DFT results

β-Si3N4(10-10) (NH2: 4.5 nm⁻², NH: 4.5 nm⁻²), etch step (*N)SiF3 + HF(g) → *NH + SiF4(g) (HF breaking the last Si-N back bond; once the site has reacted with 2 HF; the site also has a dative bond to *NH2), periodic slab with a lateral area of 1.32 nm²
functional: r2SCAN+rVV10
length of the new N-H bond in the product: 1.02 Å

amorphous In-Ga-O with In:Ga = 2:1, O atom (bonded to 1 In and 2 Ga; 2.67 Å from the defect) at two interstitial H from a split H2 (charge 0; as one H on metal and a hydroxyl; the metals nearest to either H are In at 1.7 Å, Ga at 2.5 Å, In at 2.7 Å, In at 2.8 Å and In at 3.0 Å)
functional: LAK on r2SCAN geometries
remark: such values missed their lab check; a learned potential made the glass
quadrupole coupling C_Q of ¹⁷O: 5.16 MHz

hafnon (HfSiO4), nearest-neighbor Si_{Hf}–Si_{Hf} pair, minimum-energy configuration at every charge state
functional: DFT-HSE06
remark: it may have changed its form; not checked against measurements
change in formation energy at -2% biaxial strain in the (001) plane (charge 0): -522 meV

gaseous Mg(OH)(acac)⁻, doublet, anion of: (acetylacetonato)(hydroxo)magnesium
functional: ωB97X-D3(BJ)
Hirshfeld charge on the Mg atom: 0.59 e
Hirshfeld charge on the hydroxo ligand: -0.46 e
Hirshfeld charge on the acetylacetonato ligand: -1.13 e
Hirshfeld spin population on the Mg atom: 0.02
Hirshfeld spin population on the hydroxo ligand: 0.00
Hirshfeld spin population on the acetylacetonato ligand: 0.98